Computed values

PBEsol on r2SCAN+rVV10 geometries predicts that rock-salt CaO with 2 Ba for Ca in 16 formula units (one quasi-random cell, stress-free, space group Fmmm, pseudocubic axes a ≤ b ≤ c) (remark: not checked against measurements) has a mean Born effective charge of O along a of -2.42 e, a mean Born effective charge of O along b of -2.42 e and a mean Born effective charge of O along c of -2.42 e.
PBEsol on r2SCAN+rVV10 geometries gives CaTiO3 in the perovskite structure with 4 Na and 4 Ta substituting for Ca and Ti, respectively, per 8 f.u. (one quasi-random cell, stress-free, space group P1, pseudocubic axes a ≤ b ≤ c) (remark: not checked against measurements) a mean Born effective charge of O along a of -3.08 e, a mean Born effective charge of O along b of -3.03 e and a mean Born effective charge of O along c of -2.98 e.
PBEsol on r2SCAN+rVV10 geometries predicts that SrZrO3 (perovskite, 8 f.u.) with 1 Zn-for-Zr and 2 Nb-for-Zr substitutions (lowest arrangement found, stress-free, space group P-1, pseudocubic axes a ≤ b ≤ c) (remark: not checked against measurements) has a mean Born effective charge of O along a of -2.82 e, a mean Born effective charge of O along b of -2.79 e and a mean Born effective charge of O along c of -2.80 e.